Within DFT (r2SCAN), Ca₂InGaN₂ in P4mm, No. 99 (P = 3 GPa) is found to have a lowest ω_opt(Γ) (< 0 if imaginary) of 111.0 cm-1.